DFT results

According to r²SCAN+SOC, AuZn5Ga4 (R-3m) has an electronic density of states near the Fermi level (within about 0.2 eV) of 0.289 states/eV per atom.
At the PET-OMat-S (machine-learned potential) level, BiGaN2 (#156) (at 3 GPa) shows an average volume per atom of 15.8 Å³ per atom.
According to CHGNet 0.3.0 (machine-learned potential), AgGe2Te3 (#15) (under biaxial strain of +1% in the (010) plane) has a ΔE vs. the undeformed cell of 0.400 meV/atom and a mean in-plane stress σ∥ (positive = tensile) of 0.238 GPa.
According to GAM, BeTe (F-43m) (+2.4% uniaxial strain along [110]) has an average volume per atom of 24.0 Å³ per atom.